Computed values

formula  system  theory  remark  Hf 4f7/2 XPS binding energy referred to the vacuum level of the surface before adsorption and calibrated to a single measured peak [eV]
hydroxylated monoclinic HfO2(-111), with 2.3 terminal OH and 2.3 bridging OH per nm²  surface Hf atom (bonded to 6 O, and to O of the adsorbate; 1.9 Å below the adsorbate-free surface's top heavy atom) beside the adsorbed product of the step O-Hf(NEt2)3* + H2O → O-Hf(NEt2)2(OH)* + HNEt2 (earlier: Hf(NEt2)4 binds at O-H and loses NEt2 as HNEt2), coverage 0.76 per nm²  PBEsol ΔSCF on r2SCAN+rVV10 geometries  its lab check passed, but had no case like this; its calibration, in a metal, may not carry over; the product may have lower forms; less sure for a transition metal in a compound  20.93